Calculated properties

| crystal | symmetry | theory | phonon-limited resistivity at 300 K along the best direction [μΩ cm] |
|---|---|---|---|
| SnAs3 | R-3m, #166 | DFT (r2SCAN) | 20.86 |